Simulation summary

Formula & Space group & Method & Average distance from the La site to its 6 nearest neighbors [angstrom] \\
\hline
La4SeS4 & C2/m & DFT-r2SCAN & 2.953 \\
In$_{2}$La$_{2}$SeS$_{5}$ & Cm & HSE06+D3 & 2.887 \\
La3Sc3P2As3Sb & Cm & DFT-PBEsol & 2.968 \\
ScLaSe$_{3}$ (scandium lanthanum selenide) & P2$_{1}$/m & DFT-PBEsol & 3.042 \\
Ba$_{2}$LaNbO$_{6}$ (barium lanthanum niobium oxide) & C2/m & DFT-PBEsol & 2.370 \\
Ca$_{2}$LaNbO$_{6}$ (calcium lanthanum niobium oxide) & C2/m & DFT-HSE06 & 2.388 \\